DFT results

PBEsol0 run on Mo₂STe₃ (P3m1) finished: calculated max. energy gap near E_F = 1.382 eV, calculated occupied-unoccupied gap = 1.382 eV
DFT-PBE run on CaGaGeH (P3m1), Si at the Ga position (Si_Ga), 1-in-9 replacement finished: calculated max. energy gap near E_F = 0.354 eV, calculated occupied-unoccupied gap = 0.000 eV